Computed values

Task: estimate the r²SCAN+rVV10//rev-vdW-DF2 result for the reaction Hf(HCl)NCl3* → HfNCl3* + HCl* on Hf/N-terminated HfN(100) (remark: the same calculation in rev-vdW-DF2 missed its lab check; freeing the products takes more than this barrier; only an estimate, as no saddle converged; a reactant or product has no intact minimum).
Answer: activation energy (Ea) relative to the adsorbed reactant state 0.37 eV

Q: What does harmonic transition-state theory on r²SCAN+rVV10//rev-vdW-DF2 give for Al(CH₃)₂ClI(ads) → Al(CH₃)₂I(ads) + Cl(ads) on Al/Cu-terminated θ-CuAl₂(101) (remark: the same calculation in rev-vdW-DF2 missed its lab check on barriers)?
A: The log10 of the forward rate constant in s⁻¹ at 200 °C is 10.0, the log10 of the forward rate constant in s⁻¹ at 300 °C is 10.4 and the log10 of the forward rate constant in s⁻¹ at 400 °C is 10.7.

Q: What does r²SCAN give for calcium on the tin site (CaSn) in rutile SnO₂ (total spin moment of 3 μB in the +1 charge state and 2 μB in the 0 charge state) (remark: the spin is unsure; a lower electronic state was found; one charge would lose its carrier to a band; such values missed their lab check)?
A: The emission linewidth at 0 K for electron capture by the +1 charge state is 0.35 eV.

Task: estimate the r²SCAN+rVV10 result for the reaction PH3(g) → PH2* + H* (dissociative adsorption; PH2 goes to the N atom and H to the In atom) at two bonded surface atoms (bare In and bare N) on clean InN(101̄0) surface (1.61 nm² simulation cell).
Answer: Bader partial charge of the reacting indium atom at the transition state 1.28 e, Bader partial charge of the reacting nitrogen atom at the transition state -1.84 e, Bader partial charge of the reacting phosphorus atom at the transition state 2.11 e and Bader partial charge of the reacting hydrogen atom at the transition state -0.35 e

Q: What does ωB97X-D3(BJ) give for the gas-phase ligand exchange Ga(CH3)3 + Al(N(CH3)2)3 → Ga(N(CH3)2)(CH3)2 + Al(N(CH3)2)2(CH3)?
A: The molar reaction entropy ΔrS at T = 298 K and p = 1 bar is 13.3 J/(mol K) and the zero-point energy correction to the reaction enthalpy is 1.2 kJ mol⁻¹.

Task: estimate the r²SCAN+rVV10 result for the etch step CH3F(g) → CH3 (on 3 Re) + F (on 3 Re) (CH3F breaking its C-F bond) on bare Re(0001) (1.05 nm² cell) (remark: not checked against measurements).
Answer: activation barrier relative to the adsorbed state 1.20 eV, relative energy of the transition state, with the separated reactants as zero 0.78 eV, reverse barrier 2.94 eV and overall barrier height, max(Ej − Ei) for state j after state i 1.20 eV

Task: estimate the r²SCAN on r²SCAN+rVV10 geometries result for a surface Ga atom (bonded to 3 O, and to N of the adsorbate; 1.1 Å below the adsorbate-free surface's top heavy atom) beside the adsorbed product of the step O-Zr(C5H5)(NMe2)2* + H2O → O-Zr(C5H5)(NMe2)(OH)* + HNMe2 (earlier: ZrCp(NMe2)3 binds at O-H and loses NMe2 as HNMe2) on am-InGaZnO₄ with a surface OH concentration of 6.9 per nm² (areal coverage of 0.86 per square nanometer) (remark: one small patch, and a learned potential made the glass; the surface is metastable, as it has a lower form; the product may have lower forms).
Answer: atoms-in-molecules (AIM) charge on Ga in the ground state 1.83 e and Bader charge on core-ionised Ga, counting the hole's positive charge 2.20 e

Task: estimate the r²SCAN + dilute-defect thermodynamics with r²SCAN vibrations result for W_Si–Si_i complex in W₅Si₃ (I4/mcm, tetragonal) (most stable configuration found) (remark: not checked against measurements).
Answer: base-10 logarithm of the equilibrium number of defects per lattice site at 400 °C in the stoichiometric compound -35.8, log10 of the equilibrium defect site fraction (per lattice site) at 400 °C, 0.2 at.% Si excess -38.1 and log10 of the equilibrium defect site fraction (per lattice site) at 400 °C, 0.2 at.% W excess -35.0

Q: What does r²SCAN-D4/SMD//B3LYP-D4 with no outer waters give for the aqueous conversion of [Mo(H3SiO4)(OH)3(H2O)] (trigonal bipyramidal, triplet, ligand bound by 1 O, protonated at O ×3) to [MoO(H3SiO4)(OH)(H2O)3] (octahedral, singlet, ligand bound by 1 O, protonated at O ×3) (balanced by liquid water; ligand, in any protonation state: silicate) (remark: not checked against measurements)?
A: The standard free energy change ΔG° at 25 °C is 64.6 kJ mol⁻¹.

Q: What does r²SCAN give for interstitial C near the interface of amorphous Al2O3 on amorphous InGaZnO4 (0.8 Å into the amorphous InGaZnO4 from interface 1, bonded to 1 Ga + 1 O at charge +2) (remark: one site in one model; shallow levels aren't counted)?
A: The charge state stable throughout the band gap of amorphous InGaZnO₄ is 2 e.

Q: What does HISS give for nitrogen on the oxygen site (NO) in C-type Sc₂O₃ (total spin moment of 2 μB in the +3 charge state and 1 μB in the +2 charge state) (remark: one charge is never the lowest (negative U); this method missed its lab check)?
A: The ε(3+/2+) − Ev is 1.64 eV and the Ec − ε(3+/2+) is 5.01 eV.

Q: What does harmonic transition-state theory on optB88-vdW//rev-vdW-DF2 give for the surface reaction ZnCl₂_ads → ZnCl_ads + Cl_ads on Ru(0001) with 15.7 × 10¹⁴ cm⁻² of preadsorbed Zn (periodic surface cell of 1.02 square nanometres) (remark: the same calculation in rev-vdW-DF2 missed its lab check on clean surfaces' barriers)?
A: The log10 of the forward rate constant in s⁻¹ at 200 °C is 11.9, the log10 of the forward rate constant in s⁻¹ at 300 °C is 12.0, the log10 of the forward rate constant in s⁻¹ at 400 °C is 12.0, the common logarithm of the rate constant of the back reaction in s⁻¹ per site, at 300 °C and unit coverages is 11.1 and the log10 of the reaction probability per incident gas molecule at 300 °C is 0.0.

Task: estimate the non-spin-polarized r²SCAN+rVV10//rev-vdW-DF2 in VASP result for the reaction Mo(HCl)(NH)* → Mo(NH)* + HCl* on β-Mo2N(001) (remark: the same calculation in rev-vdW-DF2 missed its lab check; these minima needn't be the lowest).
Answer: ETS − E_min, with min the local minimum just before the transition state 0.380 eV and reverse activation energy relative to the adjacent product-side local minimum 0.171 eV

Q: What does TASK give for carbon substituted for silicon near the interface of SiO₂ with the (112̄0) face of 4H-SiC (layer: amorphous SiO₂, distance from interface 2: 2.0 Å, bonded atoms: 1 C + 3 O) (remark: one site in one model; one charge is only metastable; includes a wider rearrangement of the stack; its depth differs with its charge; the same calculation in HSE06 missed its lab check)?
A: The Et − Ev (+2/+1), 4H-SiC is -1.49 eV.

Q: What does rev-vdW-DF2 give for SiH2Cl2 adsorbed on Ru/Si-terminated CsCl-type RuSi(110) precovered with 3.1 PF3 per nm² (periodic surface cell of 0.97 square nanometres) (remark: it may split as it lands)?
A: The minimum bond length from adsorbed-species silicon to surface ruthenium is 2.37 Å, the minimum bond length from adsorbed-species hydrogen to surface ruthenium is 1.66 Å, the length of the Cl–Si bond in the adsorbed state is 2.07 Å and the longest silicon-hydrogen bond length in the adsorbate is 1.87 Å.

Q: What does PBEsol on r²SCAN+rVV10 geometries give for a wurtzite-phase Al₀.₈₆B₀.₁₄N (0001) layer between two grounded N-terminated NbN (111) contacts (8 cation layers thick, ordered alloy with zigzag minority-cation chains, rock-salt NbN strained to match the film, single domain) (remark: the same calculation in r2SCAN+rVV10 missed its lab check; an electrode reconstructed; an interface reacted; includes any change in the interface's bonding)?
A: The electron barrier with polarization pointing away from the electrode minus that with it pointing toward the electrode is 0.94 eV.